DFT results

| Formula | Space group | Case | Functional | net magnetization [μB per atom] |
|---|---|---|---|---|
| LiMn<sub>3</sub>O<sub>6</sub> | C2/m, no. 12 | - | PBEsol | 1.00 |
| ZnMn<sub>2</sub>TiO<sub>6</sub> | R3, no. 146 | +0.75% biaxial strain in the (0001) plane | PBEsol | 0.20 |
| TaRuCoGa | F-43m, no. 216 | - | HISS | 0.25 |
| CdMnS<sub>2</sub> | Cm, no. 8 | +1% biaxial strain in the (100) plane, other dimensions held | SCAN | 0.00 |